Simulation summary

diamond cubic silicon (space group Fd-3m, cubic), F_{i}-Sb_{Si} pair, charge 0, C3v symmetry, atom: the defect's F, with 1 Si as neighbours
functional: r2SCAN meta-GGA
Einstein wavenumber ν̃_E in the stiffest direction with the remaining atoms held fixed: 425 cm⁻¹
ν̃_E (intermediate-stiffness axis, all other atoms fixed): 260 cm⁻¹
ν̃_E (softest axis, all other atoms fixed): 258 cm⁻¹

4H-silicon carbide, V_{C}-B_{Si} pair, 4H polytype, charge +1, C3v symmetry, atom: the defect's B, with 3 C as neighbours
functional: r2SCAN meta-GGA
Einstein wavenumber ν̃_E in the stiffest direction with the remaining atoms held fixed: 750 cm⁻¹
ν̃_E (intermediate-stiffness axis, all other atoms fixed): 744 cm⁻¹
ν̃_E (softest axis, all other atoms fixed): 606 cm⁻¹

diamond-cubic germanium (space group Fd-3m, cubic), Si_{Ge}-N_{Ge} pair, at the measured lattice, charge 0, Cs symmetry, atom: the defect's N, with 1 Si and 2 Ge as neighbours
functional: r2SCAN meta-GGA
Einstein wavenumber ν̃_E in the stiffest direction with the remaining atoms held fixed: 596 cm⁻¹
ν̃_E (intermediate-stiffness axis, all other atoms fixed): 464 cm⁻¹
ν̃_E (softest axis, all other atoms fixed): 243 cm⁻¹

monoclinic hafnium oxide (space group P2_1/c, monoclinic), Si_{Hf}, charge +1, C1 symmetry, atom: the defect's Si, with 5 O as neighbours
functional: HSE06 at r2SCAN's lattice
Einstein wavenumber ν̃_E in the stiffest direction with the remaining atoms held fixed: 537 cm⁻¹

α-alumina, Si_{Al}-C_{Al} pair, charge 0, C3 symmetry, atom: the defect's C, with 3 O and 1 Al as neighbours
functional: r2SCAN meta-GGA
Einstein wavenumber ν̃_E in the stiffest direction with the remaining atoms held fixed: 878 cm⁻¹
ν̃_E (intermediate-stiffness axis, all other atoms fixed): 717 cm⁻¹
ν̃_E (softest axis, all other atoms fixed): 714 cm⁻¹

low quartz (silica), F_{O}-F_{O} pair, charge 0, C1 symmetry, atom: the defect's F with the longer distance to its nearest Si, with 1 Si as neighbours
functional: r2SCAN meta-GGA
remark: the structure may be metastable in r2SCAN
Einstein wavenumber ν̃_E in the stiffest direction with the remaining atoms held fixed: 675 cm⁻¹
ν̃_E (intermediate-stiffness axis, all other atoms fixed): 290 cm⁻¹
ν̃_E (softest axis, all other atoms fixed): 191 cm⁻¹

bixbyite indium oxide (space group Ia-3, cubic), O_{i}-H_{i} pair, charge +1, C1 symmetry, atom: the defect's O, with 1 H, 1 O and 2 In as neighbours
functional: r2SCAN meta-GGA
Einstein wavenumber ν̃_E in the stiffest direction with the remaining atoms held fixed: 683 cm⁻¹
ν̃_E (intermediate-stiffness axis, all other atoms fixed): 511 cm⁻¹
ν̃_E (softest axis, all other atoms fixed): 267 cm⁻¹

β-gallium oxide, O_{i}, charge 0, at a 3-fold site of O, C1 symmetry, atom: the defect's O, with 1 O and 1 Ga as neighbours
functional: r2SCAN meta-GGA
Einstein wavenumber ν̃_E in the stiffest direction with the remaining atoms held fixed: 767 cm⁻¹
ν̃_E (intermediate-stiffness axis, all other atoms fixed): 462 cm⁻¹
ν̃_E (softest axis, all other atoms fixed): 213 cm⁻¹

zircon-type hafnium silicate, H_{i}-Si_{Hf} pair, charge -1, C1 symmetry, atom: the defect's H, with 1 Si as neighbours
functional: r2SCAN meta-GGA
Einstein wavenumber ν̃_E in the stiffest direction with the remaining atoms held fixed: 2682 cm⁻¹
ν̃_E (intermediate-stiffness axis, all other atoms fixed): 894 cm⁻¹
ν̃_E (softest axis, all other atoms fixed): 854 cm⁻¹

InGaZnO4 (IGZO) (space group P2/m, monoclinic), V_{Zn}-Al_{Ga} pair, Ga and Zn ordered in rows, charge -2, C1 symmetry, atom: the defect's Al, with 5 O as neighbours
functional: r2SCAN meta-GGA
Einstein wavenumber ν̃_E in the stiffest direction with the remaining atoms held fixed: 536 cm⁻¹
ν̃_E (intermediate-stiffness axis, all other atoms fixed): 487 cm⁻¹
ν̃_E (softest axis, all other atoms fixed): 349 cm⁻¹

HfZrO4 (space group Pc), F on O's site next to interstitial H, polar orthorhombic phase, Hf and Zr in alternate (001) planes, charge 0, at a 3-fold site of O, C1 symmetry, atom: the defect's F, with 1 H, 2 Hf, 2 Zr and 5 O as neighbours
functional: r2SCAN meta-GGA
Einstein wavenumber ν̃_E in the stiffest direction with the remaining atoms held fixed: 465 cm⁻¹
ν̃_E (intermediate-stiffness axis, all other atoms fixed): 315 cm⁻¹
ν̃_E (softest axis, all other atoms fixed): 287 cm⁻¹

β-silicon nitride, V_{N}-Si_{N} pair, charge +1, C1 symmetry, atom: the defect's Si, with 1 N and 3 Si as neighbours
functional: HSE06 at r2SCAN's lattice
Einstein wavenumber ν̃_E in the stiffest direction with the remaining atoms held fixed: 533 cm⁻¹

MgO (magnesium oxide) (space group Fm-3m, cubic), V_{O}-B_{Mg} pair, charge +3, Cs symmetry, atom: the defect's B, with 3 O and 3 Mg as neighbours
functional: r2SCAN meta-GGA
Einstein wavenumber ν̃_E in the stiffest direction with the remaining atoms held fixed: 1034 cm⁻¹
ν̃_E (intermediate-stiffness axis, all other atoms fixed): 998 cm⁻¹
ν̃_E (softest axis, all other atoms fixed): 655 cm⁻¹